Q: What does r2SCAN-L give for a neutral Al vacancy (next to 4 Al and 10 Mo) in Mo4Al3 in I4/mmm (35-atom cell)?
A: The density of states within about 0.4 eV of the Fermi level is 0.553 states/eV per atom.

Q: What does PET-OMAD-S (machine-learned potential) give for TaMo3Ge4Si4 in Pm?
A: The bulk modulus is 175 GPa.